We ran r2SCAN+rVV10 on the etch step (*GeH)(*Si)2Si(OH) + H2O(g) → (*Si)2Si(OH)2 + *GeH2 (H2O breaking the Si-Ge dimer bond) on Si0.5Ge0.5(100)-(2×1), with one H on each dimer atom (at the Si that starts bonded to O at 1.66, Si at 2.35, Si at 2.36 and Ge at 2.47 Å, whose 2.47 Å bond breaks, 1.22 nm² cell) (remark: this method missed its lab check on barriers; one random arrangement of the alloy) and found that its barrier height ΔE‡ above the adsorbed pre-reaction complex is 1.13 eV, its barrier height relative to the separated reactants is 0.66 eV and its ΔE‡_rev is 1.69 eV.
We ran HSE06-D3(BJ)//r2SCAN+rVV10 on the reaction C2H4(g) → C2H4* (addition to dangling bonds; one C atom bonds to each site) at the two atoms of one dimer (bare Si and bare Si) on otherwise chlorine-terminated Si(001)-2×1 surface (2.36 nm² cell) (remark: r2SCAN+rVV10 missed its lab check on barriers) and found that its intrinsic activation energy (adsorbed state to transition state) is 0.06 eV, its E_TS relative to the separated reactants is -0.96 eV and its ΔE‡_rev is 1.72 eV.
When the etch step (*O)2Si(OH)2 + FNO(g) → (*O)2SiF(OH) + OH(NO)(g) (FNO replacing OH) on α-quartz SiO2(0001) with 9.7 geminal silanols per nm² (1.44 nm² cell) is calculated with rev-vdW-DF2//r2SCAN+rVV10 (remark: r2SCAN+rVV10 missed its lab check on barriers; a lower path may exist), the barrier height measured from the adsorbed state is 0.56 eV, the TS energy relative to separated reactants is 0.33 eV, the E_a,rev (from the adsorbed products) is 0.85 eV and the effective barrier including desorption, defined as the largest rise from any state to a later state is 0.56 eV.
When the etch step (*N)2SiF2 + H2O(g) → (*N)SiF2(OH) + *NH (H2O breaking the Si-N back bond; once the site has reacted with 1 HF) on a-Si₃N₄ surface at coverages of 4.3 nm⁻² for NH₂ and 4.3 nm⁻² for NH (at the Si that starts bonded to F at 1.59, F at 1.60, N at 1.72 and N at 1.73 Å, whose 1.72 Å bond breaks, 1.16 nm² cell) is calculated with RPBE//r2SCAN+rVV10 (remark: r2SCAN+rVV10 missed its lab check on barriers; its edge-sharing tetrahedra may be unusually reactive; one patch of a glass that a learned potential made; one site of one small amorphous model; the surface is metastable, as it has a lower form), the barrier height ΔE‡ above the adsorbed pre-reaction complex is 1.70 eV, the barrier height relative to the separated reactants is 1.51 eV and the ΔE‡_rev is 1.45 eV.